First-principles data

When arsenic trisulfide (Pnma) is calculated with HSE06+D3(BJ), the computed band gap is 1.79 eV. In the lab, As2S3 (amorphous) shows an optical gap of 2.41 eV (295 K, Tauc plot).
We ran LDA on WMo3SSe7 (P3m1) (at a pressure of 3 GPa) and found that its computed band gap is 0.50 eV.
When MgAgCl3 (R-3) (under biaxial strain of +1.5% in the (0001) plane) is calculated with r²SCAN0, the computed band gap is 5.63 eV.
We ran LDA on V6Mo3MnCr2 (Cmmm) (+2.4% [010] uniaxial strain, lateral dimensions fixed) and found that its computed band gap is 0.00 eV.
When Sc4SiGe3 (Cm) is calculated with PBEsol, the computed band gap is 0.00 eV.
We ran HSE06+D3 on AsSeCl (P3m1) (under biaxial strain of -1.5% in the (0001) plane) and found that its computed band gap is 1.86 eV.
When VPd2Al (Fm-3m) (using the VNi2Al cell parameters) is calculated with SCAN+rVV10, the computed band gap is 0.00 eV.
When MnInGaTe4 (I-4) is calculated with HSE06 (remark: not the ground state), the computed band gap is 1.63 eV.
We ran SCAN0 on RbYSe2 (R3m) and found that its computed band gap is 3.94 eV.
We ran mBJ on LaSc3O6 (R-3) (using the YSc3O6 cell parameters) and found that its computed band gap is 5.33 eV.
We ran LC-ωPBE on SrPbTi2O6 (Pmm2) and found that its computed band gap is 8.41 eV. Experimentally, Pb0.5Sr0.5TiO3 (alloy) has an optical gap of 3.55 eV (film).
We ran HSE06 on RuB (P-6m2) (-1% biaxial strain in the (10-10) plane) and found that its computed band gap is 0.00 eV.
We ran HSE06 on ZnPb2S3 (Immm) and found that its computed band gap is 0.69 eV.
We ran HSE06+D3(BJ) on TaTiMoS6 (P3m1) and found that its computed band gap is 0.00 eV.
We ran LDA on FeZn2Cu (P4/mmm) and found that its computed band gap is 0.00 eV.
When C3Si2 (Imm2) is calculated with PBEsol, the computed band gap is 0.00 eV.
When Ti2CoAl3 (R-3m) (at a pressure of 8 GPa) is calculated with PBEsol, the computed band gap is 0.00 eV.
When GeBi2Te4 (R3m) is calculated with optB88-vdW, the computed band gap is 0.36 eV. Measurements on GeBi2Te4 (trigonal, R-3m) find a band gap of 0.19 eV.
When Ti2NbMoN2 (P4mm) is calculated with AM05, the computed band gap is 0.00 eV.
When tricopper silicide (Pm-3m) is calculated with optB88-vdW, the computed band gap is 0.00 eV.
We ran HISS on Hf4AsPTe4 (C2/m) and found that its computed band gap is 0.00 eV.
We ran HSE06 on GaBP2 (R3m) (under biaxial strain of +0.5% in the (10-10) plane) and found that its computed band gap is 1.12 eV.
When HfV2N (P4/nmm) is calculated with PBEsol+DMFT, the computed band gap is 0.00 eV.
We ran optB88-vdW on Al3GaS2Te4 (P1) and found that its computed band gap is 1.86 eV.